Simulation summary

With r2SCAN with spin-orbit coupling, we obtain for InTaCl3 [R-3] a Rashba character of the spin texture around the conduction band minimum in r²SCAN of 0.00 % and a valley splitting at the valence band maximum (r2SCAN) of 0.000 meV.
With r2SCAN with spin-orbit coupling, we obtain for ordered Cd0.5Zn0.5I2 [I41cd] a Rashba character of the spin texture around the conduction band minimum in r²SCAN of 100 %, a r²SCAN single-axis weight of the spin polarisation at the bottom of the conduction band of 50 %, an overall proportion of CBM spin polarization along one axis from r2SCAN of 50 % and a valley splitting at the valence band maximum (r2SCAN) of 0.000 meV.
Calculations on CdBeTe2 [P-4m2] with r2SCAN with spin-orbit coupling yield a Rashba character of the spin texture around the conduction band minimum in r²SCAN of 0.00 %, a r²SCAN single-axis weight of the spin polarisation at the bottom of the conduction band of 50 %, an overall proportion of CBM spin polarization along one axis from r2SCAN of 50 % and a valley splitting at the valence band maximum (r2SCAN) of 0.000 meV.
Calculations on SrWON2 [Pca21] with r2SCAN with spin-orbit coupling yield a Rashba character of the spin texture around the conduction band minimum in r²SCAN of 2 %, a r²SCAN single-axis weight of the spin polarisation at the bottom of the conduction band of 64 %, an overall proportion of CBM spin polarization along one axis from r2SCAN of 52 % and a valley splitting at the valence band maximum (r2SCAN) of 0.000 meV.